DFT results

Within RPBE-D3//r²SCAN+rVV10, SiMe3(NHSiMe3) adsorbed on hydroxylated monoclinic HfO2(-111), with 2.3 terminal OH, 2.3 bridging OH and 2.3 H2O per nm² (coverage 0.76 per nm², intact) (remark: not checked against measurements) is found to have an Ead (negative values indicate attraction to the surface) of -0.96 eV.